Calculated properties

Task: estimate the BLYP result for Hf3Co4Ga (space group P4/mmm) (remark: doubtful: it includes the strain energy of another functional's geometry).
Answer: formation energy from the elements -0.29 eV/atom